compound & symmetry & functional & remark & top optical phonon [cm⁻¹] \\
\hline
BaCu₂O₄ & I4₁/a & r²SCAN & without LO-TO splitting & 675 \\
Bi₁₂SnO₂₀ & I23 & r²SCAN & without LO-TO splitting & 642 \\
Ca₂Sb & I4/mmm & r²SCAN+rVV10 & without LO-TO splitting & 230 \\
SmTiO₃Cl & C2/m & r²SCAN & without LO-TO splitting & 761 \\
BaRuF₆ & R3̄m & r²SCAN & has imaginary modes; without LO-TO splitting & 613 \\
MgMoTeO₆ & P2₁2₁2 & r²SCAN+rVV10 & without LO-TO splitting & 979 \\
AuHfF₆ & I4/mmm & r²SCAN & has imaginary modes; without LO-TO splitting & 656 \\
In2GeTe4 & I-4 & r²SCAN+rVV10 & without LO-TO splitting & 170 \\
Gd₂W₂O₇ & I4₁/a & r²SCAN+U & without LO-TO splitting & 748 \\
K₂ZnF₄ & I4/mmm & r²SCAN & without LO-TO splitting & 430 \\
Y2Be2FeSi2O10 & P21/c & r²SCAN+U & without LO-TO splitting & 1024 \\
TiGe2O6 & C2/c & r²SCAN & without LO-TO splitting & 981 \\
Sr2HfTiO6 & Fm-3m & r²SCAN & has imaginary modes; without LO-TO splitting & 861 \\
Ba₂SrCaSb₂O & Immm & r²SCAN+rVV10 & without LO-TO splitting & 307 \\
K₂CoCr₄O₁₄·2H₂O & P1̄ & r²SCAN+U & without LO-TO splitting & 3570 \\
K3OI & Pm-3m & r²SCAN+rVV10 & without LO-TO splitting & 234 \\